AlSnF5 (#19) | DFT-r2SCAN | shear modulus of elasticity 17 GPa | modulus of elasticity 41 GPa
BP3O6N2 (#5) | DFT-r2SCAN | shear modulus of elasticity 62 GPa | modulus of elasticity 138 GPa
AgGaAlP5 (#82) | DFT-r2SCAN | shear modulus of elasticity 47 GPa | modulus of elasticity 120 GPa
BaCuO2 (#152) | r2SCAN+U | shear modulus of elasticity 27 GPa | modulus of elasticity 72 GPa
CuVO3 (#161) | r2SCAN+U | shear modulus of elasticity 36.2 GPa | modulus of elasticity 99.8 GPa
Ni3Si (#194) | DFT-r2SCAN | shear modulus of elasticity 79 GPa | modulus of elasticity 213 GPa [observed: Ni3Si (Pm-3m): Young's modulus 139.3 GPa]
ZnSb2 (#14) | DFT-r2SCAN | shear modulus of elasticity 24 GPa | modulus of elasticity 62 GPa
TiRu2Te (#225) | DFT-r2SCAN | shear modulus of elasticity 25.6 GPa | modulus of elasticity 73.6 GPa
SrCu9Au4 (#140) | DFT-r2SCAN | shear modulus of elasticity 36 GPa | modulus of elasticity 98 GPa
Te8S (#5) | r2SCAN+rVV10 | shear modulus of elasticity 15 GPa | modulus of elasticity 36 GPa
Zn3MoO6 (#146) | DFT-r2SCAN | shear modulus of elasticity 34 GPa | modulus of elasticity 91 GPa
Sc6O5N (#164) | DFT-PBEsol | shear modulus of elasticity 126 GPa | modulus of elasticity 311 GPa
Cs7NaPb8 (#205) | r2SCAN+rVV10 | shear modulus of elasticity 5 GPa | modulus of elasticity 13 GPa
Zr2OsIrSb2 (P-4m2) | DFT-r2SCAN | shear modulus of elasticity 61 GPa | modulus of elasticity 162 GPa
ScCrTeO6 (#163) | r2SCAN+U | shear modulus of elasticity 97 GPa | modulus of elasticity 246 GPa
Ti3N2 (Pnma) | DFT-r2SCAN | shear modulus of elasticity 121 GPa | modulus of elasticity 305 GPa
Ca3Sc4O8 (#166) | DFT-r2SCAN | shear modulus of elasticity 95 GPa | modulus of elasticity 232 GPa
BeSi2O5 (#62) | DFT-r2SCAN | shear modulus of elasticity 130 GPa | modulus of elasticity 321 GPa
Cs3Al3OSe5 (#2) | DFT-r2SCAN | shear modulus of elasticity 5 GPa | modulus of elasticity 14 GPa
Tl2Ta3NbO11 (#15) | DFT-r2SCAN | shear modulus of elasticity 53 GPa | modulus of elasticity 146 GPa
LiAsP2S6 (R3) | DFT-r2SCAN | shear modulus of elasticity 9 GPa | modulus of elasticity 23 GPa
NiGaO3 (P-1) | r2SCAN+U | shear modulus of elasticity 97 GPa | modulus of elasticity 252 GPa
CsAsP2O7 (C2) | DFT-r2SCAN | shear modulus of elasticity 11 GPa | modulus of elasticity 29 GPa
brannerite-type MgV2O6 | r2SCAN+U | shear modulus of elasticity 39.9 GPa | modulus of elasticity 98.1 GPa